Computed values

We ran PBE0-D3(BJ) on r2SCAN+rVV10 geometries on one N2 molecule in amorphous Ta₂O₅ network (lowest-energy site in one cell, centered 2.46 Å from the nearest atom of the pristine glass, shortest contact N–O 2.53 Å) (remark: not checked against measurements; a learned potential made the glass) and found that its gas insertion energy E_ins (w.r.t. the free gas, negative for binding) is 0.34 eV.
When one CH4 molecule in normal-density amorphous SiO₂ generated by bond switching (lowest-energy site in one cell, centered 3.34 Å from the nearest atom of the pristine glass, shortest contact H–O 2.93 Å) is calculated with r2SCAN+rVV10 (remark: not checked against measurements; the glass is a bond-switching model), the gas insertion energy E_ins (w.r.t. the free gas, negative for binding) is -0.30 eV and the ZPE correction to E_sol is 0.03 eV.